crystal, case, functional, remark, length of the O–W bond [Å], H···A hydrogen-bond length (accepted from O) [Å], height above the topmost non-hydrogen atom of the adsorbate-free surface [Å]
hydroxyl-covered (0001) face of alpha-Al2O3 bearing 15.3 bridged OH groups per square nanometre, "O atom (bonded to W; accepting an H bond from O) of intact adsorbed WOCl4, surface coverage 0.73 nm⁻²", r²SCAN+rVV10, a bond of the surface opens, 1.70, 1.86, 2.5